Formula & Symmetry & Method & Lowest q = 0 optical phonon frequency ν_opt (minus sign if imaginary) [1/cm] & Direction-averaged optical dielectric constant & Long-wavelength index of refraction (isotropic average) \\
\hline
RbAu3S2 & P-3m1, #164 & DFT (PBEsol) & 43.57 & 6.516 & 2.553 \\